{"compound": "Sn2AsS", "space_group": "R-3m", "method": "r2SCAN meta-GGA", "field gradient Vzz (S) [×10²¹ V/m²]": -1.37, "field gradient's asymmetry (S)": 0.00, "quadrupole coupling size (S) [MHz]": 2.29, "highest NQR line (S) [MHz]": 1.15}